Crystal; Symmetry; System; Functional; Remark; Result
hydroxylated (-111) surface of monoclinic ZrO2 (2.3 terminal OH/nm², 2.3 bridging OH/nm², 2.3 H2O/nm²); -; "surface O atom (bonded to 3 Zr, and to Hf of the adsorbate; 1.7 Å below the adsorbate-free surface's top heavy atom) beside the adsorbed product of the step O-H* + Hf(NEtMe)4 → O-Hf(NEtMe)3* + HNEtMe, coverage 0.75 per nm²"; r2SCAN on r2SCAN+rVV10 geometries; the product may have lower forms; "ground-state Bader charge of O -1.35 e; QTAIM charge of O in the presence of the core hole, including the hole's charge -0.83 e"
adsorbate-free hexagonal La2O3(0001); -; "surface O atom (bonded to 4 La; 0.7 Å below the adsorbate-free surface's top heavy atom) beside intact adsorbed aniline, coverage 0.83 per nm²"; r2SCAN on r2SCAN+rVV10 geometries; a little less sure, as it converged slowly; QTAIM charge of O in the presence of the core hole, including the hole's charge -0.85 e
hydroxylated α-Al2O3(0001) surface with 5.1 terminal and 5.1 bridging OH groups per nm²; -; "surface O atom (bonded to 3 Al; 2.3 Å below the adsorbate-free surface's top heavy atom) beside the adsorbed product of the step O-H* + ZrCp(NMe2)3 → O-Zr(C5H5)(NMe2)2* + HNMe2, coverage 0.73 per nm²"; r2SCAN on r2SCAN+rVV10 geometries; the product may have lower forms; "ground-state Bader charge of O -1.65 e; QTAIM charge of O in the presence of the core hole, including the hole's charge -0.93 e"
monoclinic HfO2; P21/c, no. 14; Al_Hf-In_Hf pair, charge -2; r2SCAN meta-GGA; -; "partial charge q from Bader analysis of one O atom 3.0 Å away from the defect center, the lower in signed value of 2 types there -1.34 e; O QTAIM charge (single atom, 3.0 Å from the defect centre, higher-valued of 2 site types there) -1.28 e; partial charge q from Bader analysis of one O atom 3.1 Å away from the defect center, the lower in signed value of 2 types there -1.42 e; O QTAIM charge (single atom, 3.1 Å from the defect centre, higher-valued of 2 site types there) -1.29 e; QTAIM charge of a single O atom 3.3 Å away from the defect centre -1.30 e; QTAIM charge of a single O atom 3.4 Å away from the defect centre -1.43 e"
alpha-quartz SiO2; P3221, no. 154; Mg_Si-Zr_Si pair, charge -2; r2SCAN meta-GGA; -; "QTAIM charge of a single O atom 1.0 Å away from the defect centre -1.27 e; QTAIM charge of a single O atom 2.2 Å away from the defect centre -1.59 e; QTAIM charge of a single O atom 2.6 Å away from the defect centre -1.49 e; QTAIM charge of a single O atom 2.7 Å away from the defect centre -1.58 e; QTAIM charge of a single O atom 3.0 Å away from the defect centre -1.48 e; QTAIM charge of a single O atom 3.1 Å away from the defect centre -1.58 e"
cubic Y2O3; Ia-3; Ge on Y's site next to Ge on Y's site, charge +2, on the Y site with 6 O at 2.25 to 2.33 Å; r2SCAN meta-GGA; -; "QTAIM charge of a single O atom 3.4 Å away from the defect centre -1.43 e; QTAIM charge of a single O atom 3.5 Å away from the defect centre -1.40 e; QTAIM charge of a single O atom 3.6 Å away from the defect centre -1.41 e; QTAIM charge of a single O atom 4.5 Å away from the defect centre -1.43 e; QTAIM charge of a single Y atom 4.7 Å away from the defect centre 2.21 e; QTAIM charge of a single Y atom 5.4 Å away from the defect centre 2.21 e"
HfZrO4; Pc, no. 7; W_Hf-V_O pair, polar orthorhombic phase, Hf and Zr in alternate (001) planes, charge +2, on the O site with 2 Hf at 2.13 to 2.25 Å and 2 Zr at 2.13 to 2.26 Å, atom: O with 1 W at 1.85 Å, 1 Hf at 2.27 Å and 1 Zr at 2.29 Å, 1.9 Å from the defect; r2SCAN meta-GGA; the ground state's spin is unsure; "ground-state Bader charge of O -1.18 e; Bader charge difference Δq of O (defective minus pristine crystal) 0.14 e"
monoclinic Ga2O3; -; Be_Ga-S_O pair, charge -1, on the Ga site with 4 O at 1.84 to 1.87 Å and the O site with 3 Ga at 1.84 to 1.94 Å; r2SCAN meta-GGA; -; "mean Bader charge on 3 O atoms at 2.1 Å from the defect centre -1.41 e; mean Bader charge on 2 Ga atoms at 2.9 Å from the defect centre 1.87 e; mean Bader charge on 2 Ga atoms at 3.0 Å from the defect centre 1.91 e; mean Bader charge on 2 O atoms at 3.0 Å from the defect centre -1.29 e; mean Bader charge on 2 Ga atoms at 3.7 Å from the defect centre 1.91 e; QTAIM charge of a single Ga atom 3.8 Å away from the defect centre 1.99 e"
hydroxyl-terminated wurtzite ZnO(0001) with bridging OH at a surface density of 5.6 nm⁻²; -; "surface O atom (bonded to H and 2 Zn; accepting an H bond from O; 0.1 Å above the adsorbate-free surface's top heavy atom; one of 2 alike) beside intact adsorbed HfCp(NMe2)3, coverage 0.92 per nm²"; r2SCAN on r2SCAN+rVV10 geometries; "the slab has an unscreened polarization field; partly dissociated, with a bond stretched by over 18%; a bond of the surface opens"; ground-state Bader charge of O -1.29 e